First-principles data

Ca(HSO4)2·H2O (No. 5) / evGW0 / theoretical band gap: 10.2 eV